Computed values

Compound, Case, Functional, Remark, Infrared intensity per cell for polarization perpendicular to the surface [km/mol]
"Si(100)-(2×1), with one H on each dimer atom", "band of the rock of CH3 bonded to Si (the highest in wavenumber of 3 such; 3 modes per cell) at the reacting site after the step Si-H* + SiMe3(NMe2) → Si-SiMe3* + HNMe2, 1.2 nm² cell", DFT-PBEsol, not checked against measurements; the product may have lower forms, 76